DFT results

| crystal | functional | result |
|---|---|---|
| R3̄m Sb₂Te₂Se(0001)/Fd3̄m Ge(111) interface | r2SCAN+rVV10 | d_min (film–substrate) 3.30 Å |
| Cmcm TiSi2(021) on P-3m1 CaI2(0001) | r2SCAN+rVV10 | d_min (film–substrate) 3.55 Å; interface dipole (ID) 0.332 eV |
| P4/mmm TiAl(001) on I4/mmm Ba2ZrO4(001) | r2SCAN+rVV10 | d_min (film–substrate) 2.00 Å; interface dipole (ID) 4.44 eV |
| Cmcm ZrSi(010)/R3̄m CuGaO₂(011̄2) interface | r2SCAN+rVV10 | d_min (film–substrate) 1.78 Å; interface dipole (ID) 0.0762 eV |